| formula | space group | case | functional | result | expt. |
|---|---|---|---|---|---|
| NbPtS2Se2 | P-6m2, #187 | - | rev-vdW-DF2 | N(E) within ~0.2 eV of EF 0.697 states/eV per atom | - |
| Zn2SiGeN4 | Pc, #7 | under biaxial strain of -1% in the (001) plane | mBJ | harmonic mean of the directional hole effective masses 1.270 m_e | - |
| niobium pentoxide (Nb2O5) | Pmm2, #25 | under biaxial strain of -1% in the (010) plane | DFT-PBEsol | effective mass of electrons 0.54 m_e | Nb2O5 (α): electron mass 4 m_e (oxygen-deficient, n-type, Seebeck effect) |
| SnSiO4 | F-43m, #216 | - | DFT-PBEsol | effective mass of electrons 0.47 m_e | - |